DFT results

With r²SCAN+rVV10, we obtain for a gain peak (mostly the O-H stretch of hydrogen-bonded OH bonded to Si) in the infrared difference spectrum (after less before, reacting groups only, field normal to the surface, 20 cm-1 line width) of the step O-SiMe3* + MoO2Cl2 → O-MoO2Cl* + SiMe3Cl (earlier: SiMe3(NMe2) binds at O-H and loses NMe2 as HNMe2) on low-cristobalite SiO2(101) (single-silanol coverage: 4.9 nm⁻²) (1.6 nm² surface cell) (remark: such values missed their lab check in r2SCAN+rVV10; the product may have lower forms) a harmonic wavenumber of 3563 cm-1.